Calculated properties

r²SCAN gives Hf₅ZrN₆ in P3̄m1 a bulk modulus of 270 GPa.
r2SCAN+rVV10 predicts that Cu₂ZnSiTe₂Se₂ in Fmm2 has an energy of formation of -0.3 eV/atom.
the study of doping limits (r2SCAN, against HSE06's band edges) gives pyrite-type CdS₂ a n-type doping limit below the conduction-band bottom of 1.18 eV and a p-type doping limit above the valence-band top of -0.70 eV.
r²SCAN predicts that Ba3Co10O17 in R-3m has a net moment of 0.0 μB/atom.
r²SCAN gives MgZr8 in I4/mmm a bulk modulus of 81 GPa.
r2SCAN+rVV10 gives a neutral Al vacancy in AlTaO₄ (aluminum orthotantalate) in C2/m (in the aluminum-rich limit) a defect formation energy of 13.1 eV.
r²SCAN predicts that GdInO₃ (gadolinium indate) in P6₃/mmc has a bulk modulus of 156 GPa.
r²SCAN predicts that AgCdAlTe3 in C2221 has a net moment of 0.0 μB/atom.